## LaCr2BO6 (space group R32)
DFT-PBE results
net spin moment: 0.00 μB per atom

## La2RuAlO6 (space group I4/m)
MACE-MPA-0 (machine-learned potential) results
atomic volume: 11.9 Å³ per atom

## W2TiMoO8 (space group Cm)
revTPSS results
remark: doubtful: it includes the strain energy of another functional's geometry
E_f: -2.01 eV per atom

## ordered Ta0.5Nb0.5N (space group P-6), [0001] axis strained by +3%, remaining dimensions unchanged
PBE+rVV10L results
theoretical VBM–CBM gap: 0.00 eV

## Sc3AlN4 (space group R-3m)
HSEsol results
theoretical minimum direct energy gap: 2.602 eV

## Co2SnWO7 (space group Cm)
PET-OMat-S (machine-learned potential) results
remark: without LO-TO splitting
highest optical phonon frequency at Γ: 932 1/cm

## cobalt disilicide (space group P-3m1), at the lattice parameters of CoGe2
DFT-PBE results
electronic density of states near the Fermi level (within about 0.2 eV): 0.703 states/eV per atom
degree of spin polarisation around E_F: -19.00 %
largest single-site spin moment (m_max): 0.375 μ_B

## MoReSe4, free-standing 2D crystal, at the lattice parameters of MoReS4
DFT-r2SCAN results
electronic density of states near the Fermi level (within about 0.2 eV): 0.377 states/eV per atom